DFT results

compound; space group; system; functional; remark; b(⁹¹Zr) (axial hf coupling, A∥ = a + 2b) [MHz]
monoclinic ZrO2; P21/c; Cl on O's site next to Sr on Zr's site, charge -2, spin 1/2, on the O site with 3 Zr at a mean 2.09 Å, about C1 symmetry, nucleus: Zr with 7 O at 2.05 to 2.27 Å, 5.57 Å from the atom with the most spin; PBEsol on HSE06 geometries; "hardly checked against measurements for such a metal; the orbital term is left out, and may be large; the isotropic part lacks core polarization"; 0.44